DFT results

crystal	symmetry	case	theory	remark	result
reaction N2H4* + Cl* → NH2NH* + HCl* on Mo(110) precovered with 5.3 Cl per nm²	-	1.12 nm² cell	rev-vdW-DF2	this method missed its lab check on clean surfaces' barriers; an adsorbed state may be short-lived; the layer rearranges into a higher form than its reference, and a lower one may exist	transition-state energy relative to the separately adsorbed products 0.48 eV
amorphous Si3N4 with 4.3 NH2 and 4.3 NH per nm²	-	reaction N-H* + HfCp(NMe2)3 → N-Hf(C5H5)(NMe2)2* + HNMe2 (HfCp(NMe2)3 = (cyclopentadienyl)tris(dimethylamido)hafnium) at a full inhibitor layer of benzotriazole (bound by benzotriazole + NH2* → C6H4N3* + NH3; 3.4 per nm²), 1.16 nm² cell, gas at 10 Pa	transition-state theory on HSE06-D3(BJ)//r²SCAN+rVV10	not checked against measurements; from a constrained structure, not a true saddle; its edge-sharing tetrahedra may be unusually reactive; one patch of a glass that a learned potential made; the final products' energy is unknown; the slab has a lower form; with estimated vibrations	log10 of net reaction events per site per second at 150 °C, disregarding competing reactions -63.9; log10 of net reaction events per site per second at 250 °C, disregarding competing reactions -52.5; log10 of net reaction events per site per second at 350 °C, disregarding competing reactions -44.7
Fe on W's site beside an adatom of H in free-standing monolayer 2H-WSe2	-	-	HSE	the same atoms are lower as another defect; such values missed their lab check	trap level E_t − E_v (−/2−) 2.19 eV; trap depth E_c − E_t (−/2−) -0.11 eV; ε(-1/-2) vs. vacuum -3.29 eV
extra cobalt atom in amorphous hydrogenated silicon carbide (a-SiC:H) with H content of 42%	-	charge -1, Fermi level at mid-gap, mean over cells' lowest sites	PBEsol on r²SCAN geometries	not checked against measurements; the glass is a bond-switching model; the glass settled further in some cells	solution energy relative to bulk Co 1.37 eV; solution energy (atomic Co reference) -4.45 eV
GeSi3	P-4m2, No. 115	gold incorporated on the germanium sublattice, an ordered alloy, in the growth that favours it most, with chemical potentials relative to the elements of -0.02 eV for Au and 0 eV for Ge	r²SCAN with HSE06 band edges	the defect may not keep this charge in a larger cell; not checked against measurements	defect formation energy of the -2 charge state for E_F at the valence band edge 3.62 eV
La2Si2O7 in the amorphous state	-	reaction Si-O + H2O → Si-OH + H-O of one molecule with one Si-O bond, at one 1.59 Å bond picked as typical, with the attacked Si bonded to 4 O, and the leaving O to 1 Si and 2 La at angles of 95° and 119° to the bond	r²SCAN+rVV10	a learned potential made the glass; other bonds change too	ZPE correction to the energy of the reactant complex (relative to the isolated molecule and pristine glass) 0.13 eV
amorphous In-Ga-Zn oxide (In:Ga:Zn = 3:1:2)	-	Zn atom (bonded to 4 O; 2.97 Å from the defect) at interstitial H (charge +1; as a hydroxyl; nearest metals Zn at 2.2 Å, Ga at 2.5 Å, In at 2.6 Å, In at 2.9 Å and In at 2.9 Å)	r²SCAN	such values missed their lab check; a learned potential made the glass	⁶⁷Zn quadrupolar coupling constant C_Q 10.2 MHz; η (EFG) 0.28
zinc-blende AlAs	F-43m	Fe on Al's site, charge -1, 4 unpaired electrons, no free-carrier scattering, 1e20 defects/cm³	r²SCAN + T-matrix and Boltzmann transport	this method missed its lab check on dopants that give free carriers; leaves out scattering by the defect's spin or reorientation	mean phonon-defect scattering rate at 0.5 THz (mass perturbation only) 0.0024 ns⁻¹; mean phonon-defect scattering rate at 1 THz (mass perturbation only) 0.044 ns⁻¹; mean phonon-defect scattering rate at 1.5 THz (mass perturbation only) 0.31 ns⁻¹; mean phonon-defect scattering rate at 2 THz (mass perturbation only) 1.7 ns⁻¹; mean phonon-defect scattering rate at 3 THz (mass perturbation only) 13 ns⁻¹; mean phonon-defect scattering rate at 4 THz (mass perturbation only) 7.6 ns⁻¹
gaseous Al(SH)2⁻	-	singlet, anion of: bis(sulfanyl)aluminium	ωB97X-D3(BJ)	-	Hirshfeld charge q(Al) -0.21 e; Hirshfeld fragment charge per hydrosulfido ligand -0.39 e
polar orthorhombic (Pca21) ZrO2 with Sr on 3.12% of the cation sites and compensating vacancies on 1.56% of the O sites	-	(001) film at +2% biaxial strain, one quasi-random Zr31SrO63 cell, uniform polarization reversal through the tetragonal structure	r²SCAN+rVV10	the tetragonal structure is no minimum here, so the path may pass by others	mean anion displacement between the two polarization states, relative to the cations 0.480 angstrom; path-averaged effective charge of an anion -1.89 e
Si dangling bond back-bonded to three N atoms near the interface of Si3N4 on the polar faces of Al0.25Ga0.75N	-	5.1 Å into the amorphous Si3N4 from interface 2, the N face, (000-1), of Al0.25Ga0.75N against Si3N4, total charge 0, reaction: Si• + HF → Si-F + H	r²SCAN + harmonic transition-state theory	one path at one site in one model; a higher saddle may be missing; more than one step, with one saddle converged; only H's modes are counted; no tunnelling; not checked against measurements	hydrogen/deuterium rate ratio of the back reaction at 125 °C 1.3; hydrogen/deuterium rate ratio of the back reaction at 400 °C 1.4
model 2 of a 4H-SiC slab with SiO2-covered polar surfaces	-	added F atom (bonded to 1 Si at 1.59 Å; 0.7 Å into the amorphous SiO2 from the interface at the Si face (0001) of 4H-SiC) at a Si dangling bond (backed by three C) with added F (charge 0; 0.1 Å into the 4H-SiC from the interface at the Si face (0001) of 4H-SiC) in a stack	HSE06 ΔSCF	atoms' shifts narrowly missed their lab check; one small model of the interface	F 1s BE (vs. 4H-SiC VBM, calibrated to one measured line) 684.03 eV
free pair of neutral phosphorus and platinum atoms	-	lowest electronic state found	scalar-relativistic r²SCAN	-	energy gap between the two lowest electronic configurations found at 1.2 Å 0.38 eV; energy gap between the two lowest electronic configurations found at 1.3 Å 0.89 eV; energy gap between the two lowest electronic configurations found at 2 Å 0.85 eV
gaseous GeFBr2⁺	-	cation of: dibromofluorogermyl radical	ωB97M-V//ωB97X-D3(BJ)	-	spin degeneracy of the electronic ground state 1
Rh3YC	Pm-3m, No. 221	r2SCAN structure	PBEsol + Boltzmann transport with a constant mean free path	the same calculation in r2SCAN missed its lab check; the mean Hall coefficient's sign depends on the scattering that is assumed	weak-field ordinary Hall coefficient at 295 K -11.5 ×10⁻¹⁰ m³/C
α-cristobalite SiO2(101) with 4.9 single silanols per nm²	-	N atom (in C4H12NSi; bonded to 2 C and Si; accepting an H bond from O) of the adsorbed product of the step O-H* + SiMe2(NMe2)2 → O-SiMe2(NMe2)* + HNMe2, coverage 0.61 per nm²	r²SCAN ΔSCF on r²SCAN+rVV10 geometries	not checked against measurements; the product may have lower forms	N 1s binding energy shift relative to N bonded to 2 C and one Si in gas-phase SiMe2(NMe2)2 0.92 eV; initial-state term of the nitrogen 1s core-level shift (CLS), taking nitrogen bonded to 2 C and Si in an isolated (CH₃)₂Si[N(CH₃)₂]₂ molecule as zero 1.57 eV; screening contribution to ΔBE(N 1s) relative to N bonded to 2 C and Si in gaseous (CH3)2Si[N(CH3)2]2 -0.65 eV
Ru(0001): cyclo[CCHCH(O)CH2CH2CH]* → cyclo[CCCH2CH2CH(O)CH]* + H*	-	-	rev-vdW-DF2	-	breaking C-H bond distance at the TS 1.59 angstrom; rigid-slab imaginary frequency at the first-order saddle point, given as a positive number 815 1/cm; net atomic Bader charges summed over the adsorbate in the transition state -1.06 e; change in forward activation energy on including zero-point energy -0.15 eV
wurtzite GaN with Gd on 33.3% of the cation sites	-	(0001) film at +3% biaxial strain, one quasi-random Ga32Gd16N48 cell	DFT-LDA	the same calculation in r2SCAN+rVV10 missed its lab check	basal-plane high-frequency permittivity ε_∞,11, 3 ∥ c 6.91; optical dielectric constant along the c-axis 6.88
Pt(CH2)(CH3)* → Pt(CH3)* + CH2* step on the Si-terminated PtSi(011) surface, indexed with b < a < c	-	-	rev-vdW-DF2	-	breaking Pt-C bond distance at the TS 2.75 angstrom; rigid-slab imaginary frequency at the first-order saddle point, given as a positive number 176 1/cm; net atomic Bader charges summed over the adsorbate in the transition state -1.45 e; change in forward activation energy on including zero-point energy -0.02 eV
zb-Al0.67Sc0.33N:Y with Y on 2.08% of cation sites	-	stress-free, one quasi-random Al31Sc16YN48 cell	r²SCAN	not checked against measurements	lattice parameter a 4.556 angstrom
aqueous cleavage of the B-O bond of B(OH)2-OSi(OH)3 (a cluster model of borosilicate glass) by water (helped by acetic acid)	-	3 further explicit waters, etchant at 1 mol/L, associative path	r²SCAN-D4/SMD//B3LYP-D4	this method missed its lab check; the change with temperature is unreliable	common logarithm of the transition-state theory (TST) rate per bond per second in 1 molar etchant at 80 °C 5.3
formation of ScBr2 and HBr from ScBr3 and a free H atom via gas-phase abstraction	-	-	PBE0-D3(BJ)//ωB97X-D3(BJ)	the same calculation in ωB97M-V missed its lab check on transition metals' reaction enthalpies	298 K reaction enthalpy 68.6 kJ mol⁻¹
gas-phase oxidative addition Rh(EtCp)(CO) + NH3 → RhH(EtCp)(NH2)(CO)	-	-	ωB97X-D3(BJ)	-	net charge on the Rh atom in reactant 1 by Hirshfeld partitioning 0.21 e; second reactant's reacting N–H bond length 1.01 angstrom; Mayer bond order of the reacting N-H bond in the second reactant 1.00; Hirshfeld charge on N in the second reactant -0.33 e
AlN(10-10), with one OH on each top Al and one H on each top N, after replacing 2.2 OH per nm² by F	-	reaction OH(surface) + HF(g) → F(surface) + H2O(g), 0.93 nm² cell	rev-vdW-DF2//r²SCAN+rVV10	not checked against measurements; the starting surface has a lower form	mean energy change of the reaction on going from zero to this coverage -0.42 eV; mean differential reaction energy over the coverage step from 1.1 per nm² to this coverage -0.44 eV
monoclinic (P21/c) Hf0.5Zr0.5O2 with Y on 6.25% and Sc on 6.25% of cation sites and compensating vacancies on 3.12% of O sites	-	stress-free, one quasi-random Hf14Zr14Y2Sc2O62 cell	HSE	not checked against measurements	calculated energy gap (counting any defect levels) 5.30 eV
gaseous Al(MeCp)Me2⁺	-	doublet, cation of: dimethyl(methylcyclopentadienyl)aluminium	ωB97X-D3(BJ)	-	lowest Hirshfeld spin population among the CH3 ligands 0.05; Hirshfeld spin pop. per CH3 ligand (max) 0.08
formation of HfFCl(OH)2 and Hf(OH)4 from HCl and Hf(OH)3(OHfF(OH)2) in an aqueous medium	-	undissociated molecules at 1 mol/L in pure water, no explicit solvent	r²SCAN-D4/SMD//B3LYP-D4	checked against only a few measurements	Gibbs free energy of reaction at 25 °C -29.2 kJ mol⁻¹
Pbca-phase HfO2:Y (Y on 6.25% of cation sites) with compensating vacancies on 1.56% and further uncompensated vacancies on 3.12% of O sites	-	stress-free, one quasi-random Hf30Y2O61 cell	r²SCAN	not checked against measurements	calculated energy gap (counting any defect levels) 1.60 eV
Hf	P63/mmc	interstitial He at the I2 stacking fault on (0001)	PBEsol on r²SCAN geometries	not checked against measurements	minimum segregation energy over the fault sites (E_seg < 0 when bound) -0.304 eV
monoclinic ZrO2	-	barium incorporated on the zirconium sublattice	HSE	the carriers may be the host's own; a charge may not be stable	most positive stable charge state 2 e
Mo5Si3	I4/mcm, No. 140	jump of one matrix silicon atom into an adjacent vacant silicon site, 3.79 Å jump with fractional vector -0.17, -0.33, 0.25, from the 8h Si site to the 4a Si site	PBEsol + a wind-force scattering model	the same calculation in r2SCAN missed its lab check; its sign is often wrong in transition metals	electron-wind coefficient K = Z*_wind ρ for current along the jump (negative for a push along the electron flow) 116 uOhm cm
antipolar orthorhombic (Pbca) ZrO2 with Ti on 6.25% of the cation sites	-	clamped to the polar phase's (111) plane at -1% biaxial strain, in its own lowest orientation, one quasi-random Zr30Ti2O64 cell	DFT-LDA	not checked against measurements	calculated energy gap (counting any defect levels) 3.08 eV